Sr2Ag2In in C2/c, (010) surface, 9.1 Å film / GGA-PBEsol / surface energy σ: 0.76 J/m²
MnSnSe4 in C2/m, 2D sheet, N = 2 layers / r²SCAN / max. atomic spin moment ms: 3.398 μ_B
Y8Bi2TeS5 in Immm / SevenNet-0 (machine-learned potential) / ΔHf: -1.58 eV/atom
SrRuGa in P4/nmm, (101) surface, 15.1 Å film / MACE-MPA-0 (machine-learned potential) / surface energy σ: 0.90 J/m²
CoPt2Ni3 (11-20) surface in P3m1, thickness t = 7.9 Å / HSE / magnetization M: 0.95 μB/atom
Fr3As in P6_3/mmc, V(As)⁰ center, 24-atom supercell, As-rich conditions / HSE (remark: doubtful: it includes the strain energy of another functional's geometry) / defect formation energy: 1.83 eV
La3Fe2B2N3 in I4/mmm, (100) surface, 3.6 Å film / PBEsol+DMFT / largest long-lived d-shell local moment in the paramagnetic state: 3.358 μ_B / largest equal-time local magnetic moment of any d shell: 3.522 μ_B
Sb2OS2 in Cmc21, (100) surface, 3.9 Å film / WC (remark: doubtful: the cells may differ in a second way, such as a distortion that only some of them made, so their differences needn't come from the stated change) / E_vac − E_VBM: 5.55 eV